DFT results

At the r2SCAN+rVV10 level, the (0001) HfNb₂C₂ surface [R-3m, no. 166] shows a work function of 4.79 eV.
At the r2SCAN level, the (010) ZrCuCd surface [Cmcm, no. 63] shows a work function of 4.13 eV.
At the r2SCAN level, the (110) Ti₃IrO surface [Cmcm, no. 63] shows a work function of 3.51 eV.
According to r2SCAN, the (110) L12 YPd₃ surface [Pm-3m, no. 221] has a work function of 4.02 eV.
At the r2SCAN level, the (01-18) surface of ZrTa2C2 [R-3m] shows a work function of 3.53 eV.
At the r2SCAN level, the (105) surface of YIrGe2 [Immm] shows a work function of 4.21 eV.
At the r2SCAN level, the (102) Zr₂Zn surface [I4/mmm, no. 139] shows a work function of 3.74 eV.
At the r2SCAN level, the (201) surface of ScPtSi [Pnma] shows a work function of 3.83 eV.
According to LDA, the (010) Y₂Ir₃Si₅ surface [Ibam, no. 72] has a work function of 4.19 eV.
At the r2SCAN level, the (110) surface of Ni3Si [Pm-3m] (no spin) shows a work function of 4.78 eV.
According to r2SCAN, the (010) surface of La3Ru8B6 [Fmmm] has a work function of 2.95 eV.
At the r2SCAN level, the (110) Ni₂ZnSb surface [Fm-3m, no. 225] (no spin) shows a work function of 4.55 eV.
According to r2SCAN, the (0001) V₅Si₃B surface [P6₃/mcm, no. 193] has a work function of 3.70 eV.
According to r2SCAN+rVV10, the (100) alpha-NbPt₃ surface has a work function of 5.14 eV.
According to r2SCAN, the (100) Zr₅CrSb₂ surface [I4/mcm, no. 140] has a work function of 3.98 eV.
At the r2SCAN level, the (110) surface of Er2CuGa [P4/mmm] shows a work function of 3.60 eV.